Compound	Symmetry	Case	Theory	Remark	Result
BaPdLi2	R-3m	on the lattice of BaPdAg2	r2SCAN+SOC	-	DOS within ~0.2 eV of EF 0.576 states/eV per atom; ⟨vF⟩ 3.722 10⁵ m/s
LiZrPtIn	F-43m	+2% biaxial strain in the (001) plane	AM05	-	E(ε) − E(0) 7.642 meV atom⁻¹; mean in-plane stress σ∥ (positive = tensile) 3.573 GPa
Sr2CoZnO2Se2	P3m1, trigonal	-1% [11-20] uniaxial strain	LC-ωPBE	not the ground state	calculated VBM–CBM gap 7.33 eV
In5NP3As	Imm2, orthorhombic	-1% [100] uniaxial strain	SevenNet-l3i5 (machine-learned potential)	without LO-TO splitting	maximum zone-center phonon frequency (no LO-TO splitting) 391 cm-1
MgLa2HfO6	C2/m, monoclinic	-	MS1	doubtful	hole effective mass (harmonic mean over directions) 2.064 m₀
Al2BNP2	Cm, monoclinic	-	DFT (PBEsol)	-	bulk elastic modulus 135 GPa
TaAs	R3m, rhombohedral	-	LAK	-	average volume per atom 18.1 Å3/atom
hcp Ar	-	under an applied pressure of 2 GPa	PBEsol+D3(BJ)	without LO-TO splitting	maximum zone-center phonon frequency (no LO-TO splitting) 133 cm-1